individual Ta adatom on Cu(110) at +3% (tensile) in-plane biaxial strain by r2SCAN+rVV10 (remark: this method missed its lab check on metal adatoms; the adatom is metastable, as it's lower once it enters or rearranges the surface) → adsorption energy from the free atom (negative if bound) -5.351 eV